Calculated properties

r2SCAN ΔSCF on r2SCAN+rVV10 geometries gives a surface Hf atom (bonded to 3 O and 4 F, and to O of the adsorbate; 2.1 Å below the adsorbate-free surface's top heavy atom) beside intact adsorbed EtOH on surface-fluorinated (-111)-oriented monoclinic HfO2 (fluorine areal density 18.3 nm⁻²) (areal coverage of 0.76 per square nanometer) (remark: its lab check passed, but had no case like this; the surface is metastable, as it has a lower form; a bond of the surface opens; less sure for a transition metal in a compound) a Hf 4f7/2 chemical shift referenced to the substrate's own Hf 4f7/2 line of 1.00 eV, a ΔBE_initial(Hf 4f7/2) vs. substrate peak of 0.75 eV and a core-hole screening contribution to the Hf 4f7/2 BE shift relative to the substrate signal of 0.25 eV.